First-principles data

Calculations on Si at the Σ5 (210)[001] symmetric tilt grain boundary in bcc W (substituting for W 0.7 Å from the boundary plane, one solute atom per 0.90 nm²) with DFT-r2SCAN (remark: this method missed its lab check; the solute relaxes over 1 Å off that site) yield a solute binding energy relative to a substitutional site in bulk W, negative if bound of -2.30 eV.